DFT results

| Compound | Theory | Remark | Segregation energy from the same defect in bulk Al3Sc (negative if bound) [eV] |
|---|---|---|---|
| diffusion of the Sc self-interstitial along the Σ3 (112)[1-10] symmetric tilt grain boundary in L12 Al3Sc | GGA-PBEsol | not checked against measurements; the defect's lowest form includes an antisite, and might come apart | -3.35 |